Relaxed structures from a DFT study of interstitial Au at the 30° Shockley partial in Si (Fd-3m)

They can include metastable forms and reference structures, such as a clean host or a free molecule. Learned potentials proposed many of the starting structures, and made any amorphous part.

The defect in the dipole's cell (AuSi576, charge -1), relaxed in r2SCAN:
577
Lattice="20.5541 -18.8822 0.9265 19.5229 18.8822 -0.7957 0 0 15.3992" pbc="T T T"
Si 11.994 9.034 -0.317
Si 27.566 9.821 -0.265
Si 16.498 5.889 -0.152
Si 25.378 6.67 -0.181
Si 25.361 9.018 -0.186
Si 14.237 9.808 -0.199
Si 14.273 12.175 -0.173
Si 21.01 2.742 -0.051
Si 16.548 3.533 -0.086
Si 23.217 3.533 -0.079
Si 23.166 5.884 -0.13
Si 18.723 6.669 -0.125
Si 18.707 9.025 -0.138
Si 20.931 9.807 -0.135
Si 20.944 12.164 -0.103
Si 23.163 12.949 -0.13
Si 16.513 12.956 -0.109
Si 23.202 15.305 -0.062
Si 16.575 15.317 -0.031
Si 18.817 16.108 -0.011
Si 12.38 -0.411 0.146
Si 18.907 -0.397 0.082
Si 14.55 0.39 0.072
Si 21.11 0.389 0.059
Si 25.713 -2.739 0.23
Si 29.965 -3.524 0.339
Si 12.423 -2.779 0.271
Si 28.082 -6.654 0.398
Si 10.289 -6.036 0.438
Si 10.286 -3.727 0.44
Si 30.336 -5.854 0.502
Si 8.05 -6.729 0.557
Si 5.885 -2.773 0.675
Si 33.11 -2.657 0.879
Si 5.959 -0.392 0.853
Si 3.797 0.411 0.945
Au 31.025 -1.467 1.066
Si 39.563 -0.405 1.073
Si 37.371 0.4 1.124
Si 4.072 2.766 1.166
Si 6.339 3.533 1.247
Si 33.179 -0.322 1.263
Si 6.383 5.898 1.323
Si 33.133 3.602 1.419
Si 33.138 5.943 1.475
Si 8.632 6.654 1.521
Si 30.918 2.88 1.621
Si 28.698 6.71 1.605
Si 28.688 9.049 1.63
Si 10.881 9.847 1.581
Si 9.19 -0.624 1.722
Si 10.951 2.696 1.682
Si 13.136 5.881 1.681
Si 26.5 5.893 1.733
Si 15.36 9.028 1.74
Si 24.253 9.799 1.749
Si 24.338 2.746 1.845
Si 13.174 3.519 1.763
Si 26.537 3.541 1.78
Si 19.839 5.881 1.808
Si 15.367 6.668 1.758
Si 22.055 6.665 1.796
Si 22.037 9.017 1.786
Si 17.592 9.81 1.785
Si 24.257 12.147 1.777
Si 17.616 12.169 1.818
Si 19.844 12.954 1.833
Si 28.759 -0.368 1.938
Si 24.457 0.395 1.936
Si 17.674 2.744 1.861
Si 19.891 3.527 1.864
Si 19.902 15.311 1.908
Si 22.125 16.108 1.888
Si 15.594 -0.4 2.045
Si 22.256 -0.4 1.978
Si 11.248 0.37 2.042
Si 17.797 0.393 2.005
Si 17.971 -16.111 2.093
Si 20.197 -15.318 2.08
Si 20.164 -3.536 2.115
Si 15.722 -2.754 2.132
Si 22.376 -2.751 2.12
Si 20.244 -12.961 2.153
Si 15.826 -12.157 2.204
Si 22.473 -12.179 2.17
Si 15.822 -9.808 2.231
Si 22.485 -9.821 2.2
Si 18.038 -9.025 2.195
Si 24.716 -9.046 2.249
Si 18.013 -6.673 2.184
Si 24.698 -6.686 2.222
Si 13.57 -5.907 2.246
Si 20.229 -5.89 2.174
Si 13.526 -3.554 2.196
Si 26.783 -3.546 2.227
Si 11.386 -9.067 2.348
Si 26.928 -5.898 2.3
Si 9.173 -2.885 2.332
Si 28.987 -2.775 2.342
Si 30.853 0.666 2.341
Si 29.204 -9.846 2.403
Si 11.375 -6.729 2.373
Si 31.463 -6.651 2.474
Si 6.945 -5.958 2.502
Si 6.966 -3.619 2.55
Si 33.723 -5.931 2.683
Si 7.262 0.366 2.702
Si 33.869 -3.585 2.847
Si 36.093 -2.775 2.873
Si 2.728 -0.405 2.863
Si 0.539 0.401 2.917
Si 36.316 -0.411 3.061
Si 34.176 0.457 3.221
Si 7.484 2.707 3.155
Si 34.219 2.819 3.326
Si 32.028 6.712 3.42
Si 9.752 3.436 3.54
Si 29.795 3.699 3.53
Si 9.755 5.828 3.479
Si 29.789 6.012 3.537
Si 11.993 9.033 3.535
Si 11.99 6.652 3.58
Si 27.581 9.806 3.583
Si 14.315 2.737 3.729
Si 27.646 2.766 3.704
Si 16.492 5.884 3.7
Si 23.176 5.882 3.718
Si 18.717 6.666 3.725
Si 25.388 6.672 3.666
Si 18.706 9.024 3.711
Si 25.367 9.022 3.662
Si 14.237 9.804 3.659
Si 20.931 9.809 3.715
Si 14.269 12.169 3.693
Si 20.95 12.166 3.746
Si 23.172 12.951 3.718
Si 21.017 2.743 3.798
Si 16.54 3.527 3.766
Si 23.225 3.529 3.769
Si 16.51 12.951 3.751
Si 23.224 15.309 3.785
Si 18.945 -0.396 3.922
Si 25.493 -0.398 3.913
Si 21.147 0.39 3.9
Si 27.665 0.4 3.868
Si 16.609 15.309 3.858
Si 18.833 16.106 3.864
Si 21.283 -16.113 3.998
Si 16.907 -15.294 4.047
Si 23.525 -15.32 4.024
Si 19.046 -2.749 4.031
Si 14.439 0.387 3.952
Si 23.58 -12.961 4.099
Si 16.928 -12.944 4.113
Si 19.146 -12.164 4.088
Si 19.148 -9.81 4.117
Si 21.37 -9.032 4.122
Si 21.346 -6.677 4.107
Si 16.9 -5.893 4.109
Si 23.57 -5.899 4.134
Si 16.842 -3.54 4.056
Si 23.481 -3.544 4.076
Si 12.416 -2.775 4.126
Si 25.687 -2.745 4.125
Si 12.228 -0.429 4.051
Si 25.823 -12.187 4.165
Si 12.508 -9.838 4.243
Si 25.844 -9.821 4.186
Si 14.712 -9.031 4.166
Si 14.691 -6.682 4.159
Si 28.084 -9.039 4.301
Si 28.082 -6.661 4.25
Si 10.246 -5.917 4.294
Si 10.228 -3.555 4.303
Si 30.315 -3.478 4.272
Si 8.048 -6.729 4.408
Si 30.326 -5.855 4.359
Si 5.926 -2.792 4.518
Si 6.14 -0.43 4.641
Si 32.617 -2.742 4.66
Si 3.934 0.393 4.749
Si 30.92 0.606 4.759
Si 32.975 -0.411 5.039
Si 39.518 -0.407 4.968
Si 37.329 0.401 5.036
Si 4.091 2.757 5.005
Si 6.353 3.521 5.081
Si 6.39 5.889 5.164
Si 33.131 3.631 5.265
Si 33.138 5.963 5.33
Si 30.933 2.868 5.374
Si 8.635 6.649 5.366
Si 10.877 9.839 5.436
Si 10.924 2.68 5.547
Si 13.126 5.869 5.535
Si 28.694 6.712 5.5
Si 28.688 9.051 5.502
Si 13.158 3.502 5.618
Si 26.534 3.544 5.63
Si 26.495 5.896 5.588
Si 15.361 6.657 5.611
Si 22.057 6.665 5.641
Si 15.359 9.018 5.591
Si 22.037 9.016 5.633
Si 17.592 9.802 5.636
Si 24.253 9.797 5.597
Si 24.254 12.144 5.63
Si 28.964 -0.369 5.706
Si 17.678 2.745 5.707
Si 24.334 2.747 5.704
Si 19.893 3.528 5.71
Si 19.84 5.882 5.654
Si 17.62 12.16 5.669
Si 19.85 12.95 5.683
Si 22.145 16.108 5.737
Si 15.625 -0.401 5.85
Si 17.819 0.393 5.826
Si 24.423 0.396 5.834
Si 19.924 15.307 5.765
Si 20.194 -15.314 5.939
Si 22.229 -0.401 5.857
Si 17.967 -16.11 5.96
Si 20.242 -12.957 6.007
Si 22.471 -12.172 6.024
Si 18.038 -9.024 6.047
Si 18.01 -6.673 6.038
Si 20.226 -5.891 6.027
Si 13.53 -3.558 6.044
Si 20.154 -3.538 5.973
Si 15.724 -2.755 5.972
Si 22.363 -2.754 5.98
Si 11.095 0.349 5.992
Si 15.828 -12.152 6.052
Si 15.822 -9.804 6.083
Si 22.488 -9.813 6.051
Si 24.722 -9.033 6.099
Si 24.71 -6.671 6.074
Si 13.574 -5.91 6.088
Si 26.944 -5.88 6.149
Si 26.901 -3.515 6.056
Si 29.142 -2.7 6.126
Si 11.386 -9.072 6.173
Si 11.379 -6.734 6.173
Si 29.202 -9.851 6.252
Si 31.448 -6.664 6.323
Si 9.149 -2.873 6.308
Si 6.94 -5.962 6.356
Si 6.952 -3.624 6.428
Si 33.693 -5.901 6.525
Si 33.73 -3.532 6.61
Si 36 -2.766 6.684
Si 2.793 -0.404 6.664
Si 0.602 0.401 6.731
Si 7.101 0.395 6.655
Si 36.16 -0.4 6.934
Si 9.149 -0.621 6.965
Si 33.948 0.418 7.048
Si 7.456 2.725 7.025
Si 34.162 2.783 7.166
Si 9.748 5.832 7.332
Si 32.025 6.721 7.275
Si 9.738 3.444 7.396
Si 29.842 3.543 7.379
Si 29.827 5.904 7.385
Si 11.986 6.65 7.432
Si 11.993 9.028 7.385
Si 27.567 9.82 7.432
Si 27.65 2.765 7.55
Si 16.498 5.885 7.548
Si 25.376 6.672 7.516
Si 25.361 9.02 7.511
Si 14.232 9.811 7.5
Si 14.259 12.18 7.525
Si 27.828 0.419 7.639
Si 14.328 2.736 7.575
Si 21.008 2.743 7.648
Si 16.547 3.53 7.614
Si 23.215 3.535 7.619
Si 23.166 5.886 7.568
Si 18.723 6.666 7.574
Si 18.71 9.022 7.561
Si 20.933 9.805 7.564
Si 20.948 12.16 7.597
Si 23.167 12.948 7.569
Si 16.503 12.954 7.589
Si 23.216 15.303 7.64
Si 25.615 -0.394 7.728
Si 16.559 15.314 7.668
Si 18.807 16.107 7.69
Si 21.3 -16.113 7.843
Si 12.38 -0.412 7.845
Si 18.901 -0.397 7.782
Si 14.55 0.39 7.772
Si 21.103 0.39 7.76
Si 16.866 -15.316 7.9
Si 23.539 -15.321 7.865
Si 23.587 -12.962 7.943
Si 19.134 -12.173 7.939
Si 16.825 -3.539 7.908
Si 23.517 -3.535 7.91
Si 19.025 -2.749 7.88
Si 25.743 -2.743 7.944
Si 16.911 -12.959 7.965
Si 25.829 -12.191 8.009
Si 19.145 -9.816 7.967
Si 25.847 -9.822 8.033
Si 14.705 -9.033 8.017
Si 21.369 -9.032 7.972
Si 14.68 -6.684 8.012
Si 21.35 -6.675 7.955
Si 16.889 -5.892 7.961
Si 23.575 -5.892 7.982
Si 12.423 -2.779 7.97
Si 12.49 -9.817 8.097
Si 28.084 -6.657 8.102
Si 10.289 -6.036 8.136
Si 10.287 -3.728 8.139
Si 30.318 -3.443 8.138
Si 28.085 -9.038 8.15
Si 30.32 -5.834 8.204
Si 8.051 -6.73 8.256
Si 5.894 -2.774 8.376
Si 32.595 -2.719 8.536
Si 5.966 -0.393 8.552
Si 3.806 0.411 8.643
Si 39.558 -0.407 8.769
Si 37.365 0.397 8.821
Si 4.076 2.766 8.865
Si 6.342 3.532 8.946
Si 32.818 -0.378 8.984
Si 6.383 5.897 9.022
Si 33.112 3.606 9.13
Si 33.132 5.946 9.178
Si 8.631 6.651 9.22
Si 30.903 2.869 9.348
Si 28.695 6.715 9.306
Si 28.687 9.053 9.33
Si 10.876 9.843 9.281
Si 9.192 -0.626 9.421
Si 10.952 2.695 9.382
Si 13.136 5.878 9.381
Si 26.496 5.9 9.429
Si 15.36 9.026 9.434
Si 24.254 9.799 9.448
Si 24.336 2.75 9.541
Si 13.175 3.517 9.464
Si 26.535 3.549 9.476
Si 19.839 5.882 9.507
Si 15.367 6.666 9.457
Si 22.056 6.666 9.495
Si 22.038 9.017 9.486
Si 17.592 9.807 9.481
Si 24.259 12.147 9.476
Si 17.615 12.166 9.512
Si 19.844 12.952 9.529
Si 28.817 -0.375 9.644
Si 24.458 0.398 9.631
Si 17.673 2.744 9.561
Si 19.89 3.529 9.564
Si 19.908 15.309 9.598
Si 22.13 16.107 9.582
Si 15.591 -0.4 9.745
Si 22.255 -0.398 9.673
Si 11.25 0.369 9.742
Si 17.794 0.392 9.705
Si 17.97 -16.116 9.795
Si 20.196 -15.318 9.779
Si 20.154 -3.536 9.807
Si 15.718 -2.753 9.833
Si 22.363 -2.752 9.803
Si 20.243 -12.961 9.852
Si 15.821 -12.158 9.905
Si 22.473 -12.177 9.87
Si 15.82 -9.809 9.931
Si 22.487 -9.818 9.899
Si 18.036 -9.027 9.894
Si 24.719 -9.039 9.947
Si 18.011 -6.674 9.882
Si 24.703 -6.677 9.922
Si 13.569 -5.906 9.946
Si 20.226 -5.891 9.871
Si 13.523 -3.553 9.897
Si 26.882 -3.524 9.911
Si 11.384 -9.061 10.048
Si 26.933 -5.887 9.999
Si 9.177 -2.885 10.033
Si 29.11 -2.705 9.993
Si 30.884 0.609 9.964
Si 29.201 -9.849 10.104
Si 11.374 -6.725 10.073
Si 31.446 -6.656 10.165
Si 6.947 -5.959 10.201
Si 6.971 -3.62 10.252
Si 33.697 -5.905 10.368
Si 7.265 0.365 10.403
Si 33.734 -3.539 10.454
Si 36.012 -2.773 10.528
Si 2.736 -0.406 10.556
Si 0.55 0.401 10.604
Si 36.292 -0.418 10.74
Si 34.123 0.383 10.83
Si 7.484 2.707 10.855
Si 34.202 2.765 11.004
Si 32.023 6.72 11.117
Si 9.753 3.436 11.239
Si 29.784 3.711 11.236
Si 9.756 5.828 11.179
Si 29.785 6.02 11.24
Si 11.994 9.031 11.231
Si 11.99 6.651 11.279
Si 14.235 9.808 11.347
Si 27.581 9.808 11.284
Si 14.316 2.736 11.43
Si 27.638 2.776 11.4
Si 16.492 5.885 11.398
Si 23.176 5.886 11.416
Si 18.718 6.668 11.425
Si 25.386 6.677 11.364
Si 18.706 9.025 11.41
Si 25.366 9.025 11.361
Si 20.931 9.809 11.414
Si 14.264 12.174 11.369
Si 20.949 12.166 11.443
Si 16.507 12.952 11.439
Si 23.172 12.951 11.417
Si 27.674 0.414 11.533
Si 21.017 2.745 11.495
Si 16.54 3.527 11.466
Si 23.224 3.534 11.466
Si 16.585 15.311 11.507
Si 23.224 15.309 11.483
Si 18.819 16.106 11.534
Si 18.945 -0.395 11.619
Si 25.5 -0.389 11.599
Si 21.146 0.393 11.596
Si 21.288 -16.113 11.694
Si 16.887 -15.314 11.741
Si 23.528 -15.319 11.722
Si 23.473 -3.543 11.743
Si 19.045 -2.748 11.727
Si 14.438 0.387 11.654
Si 16.919 -12.958 11.81
Si 23.582 -12.96 11.797
Si 19.138 -12.172 11.786
Si 19.144 -9.816 11.815
Si 21.367 -9.035 11.82
Si 21.343 -6.679 11.804
Si 16.9 -5.892 11.808
Si 23.565 -5.898 11.829
Si 16.841 -3.54 11.755
Si 12.416 -2.774 11.829
Si 25.672 -2.738 11.765
Si 12.227 -0.429 11.752
Si 25.823 -12.185 11.863
Si 12.506 -9.832 11.942
Si 25.844 -9.818 11.885
Si 14.712 -9.029 11.865
Si 14.691 -6.68 11.859
Si 28.081 -6.657 11.949
Si 28.083 -9.036 12
Si 10.246 -5.915 11.996
Si 30.32 -5.838 12.049
Si 10.229 -3.554 12.006
Si 30.311 -3.453 11.981
Si 8.048 -6.728 12.109
Si 5.926 -2.793 12.217
Si 6.14 -0.43 12.34
Si 32.603 -2.73 12.375
Si 3.933 0.393 12.448
Si 30.916 0.593 12.424
Si 39.527 -0.409 12.646
Si 32.978 -0.404 12.724
Si 37.344 0.399 12.701
Si 4.091 2.757 12.704
Si 6.353 3.522 12.78
Si 33.126 3.623 12.937
Si 6.39 5.891 12.863
Si 33.135 5.957 13.017
Si 30.929 2.852 13.063
Si 8.635 6.652 13.065
Si 10.879 9.844 13.13
Si 10.924 2.681 13.248
Si 13.127 5.871 13.234
Si 28.693 6.718 13.202
Si 28.687 9.055 13.204
Si 13.159 3.504 13.318
Si 26.528 3.554 13.326
Si 26.492 5.903 13.286
Si 15.361 6.662 13.308
Si 22.057 6.665 13.341
Si 15.358 9.024 13.285
Si 22.036 9.017 13.334
Si 17.591 9.806 13.333
Si 24.252 9.796 13.298
Si 24.252 12.145 13.33
Si 28.947 -0.359 13.389
Si 17.679 2.746 13.407
Si 24.331 2.751 13.399
Si 19.894 3.529 13.41
Si 19.841 5.883 13.354
Si 17.617 12.166 13.362
Si 19.847 12.953 13.378
Si 19.908 15.31 13.448
Si 22.134 16.109 13.427
Si 22.232 -0.4 13.549
Si 17.822 0.394 13.526
Si 24.424 0.399 13.522
Si 17.972 -16.113 13.646
Si 20.196 -15.315 13.632
Si 15.628 -0.401 13.55
Si 20.241 -12.959 13.704
Si 15.826 -12.154 13.748
Si 22.47 -12.174 13.722
Si 22.484 -9.816 13.749
Si 18.038 -9.025 13.746
Si 18.01 -6.673 13.736
Si 20.226 -5.891 13.724
Si 13.533 -3.557 13.746
Si 20.159 -3.536 13.665
Si 26.802 -3.529 13.705
Si 15.728 -2.754 13.674
Si 22.37 -2.752 13.665
Si 28.992 -2.706 13.745
Si 11.093 0.35 13.692
Si 15.822 -9.806 13.78
Si 24.716 -9.037 13.797
Si 24.702 -6.677 13.771
Si 13.575 -5.909 13.789
Si 26.932 -5.888 13.844
Si 11.387 -9.07 13.874
Si 11.38 -6.733 13.875
Si 29.203 -9.848 13.952
Si 31.454 -6.657 14.007
Si 9.146 -2.872 14.01
Si 6.938 -5.961 14.056
Si 6.948 -3.624 14.129
Si 33.709 -5.926 14.219
Si 33.794 -3.567 14.248
Si 36.04 -2.769 14.36
Si 2.788 -0.404 14.36
Si 0.596 0.4 14.424
Si 7.097 0.395 14.355
Si 36.216 -0.402 14.603
Si 9.146 -0.62 14.666
Si 34.045 0.471 14.656
Si 7.454 2.726 14.725
Si 34.189 2.821 14.836
Si 9.748 5.835 15.032
Si 32.028 6.713 14.969
Si 9.736 3.446 15.095
Si 29.837 3.537 15.059
Si 29.828 5.9 15.081
Si 11.986 6.654 15.13
Si 27.641 2.771 15.243
Si 27.805 0.429 15.32
Si 14.329 2.737 15.275
Si 25.597 -0.389 15.42
Si 21.297 -16.114 15.54
Si 16.889 -15.3 15.588
Si 23.537 -15.322 15.564
Si 23.586 -12.963 15.641
Si 19.141 -12.166 15.637
Si 16.834 -3.538 15.608
Si 23.498 -3.534 15.608
Si 19.039 -2.75 15.581
Si 16.921 -12.947 15.66
Si 25.828 -12.192 15.708
Si 19.148 -9.811 15.666
Si 25.844 -9.823 15.732
Si 14.706 -9.035 15.716
Si 21.371 -9.03 15.672
Si 14.682 -6.685 15.711
Si 21.35 -6.674 15.655
Si 16.891 -5.892 15.66
Si 23.574 -5.892 15.681
Si 12.493 -9.822 15.794
Si 28.083 -9.037 15.85
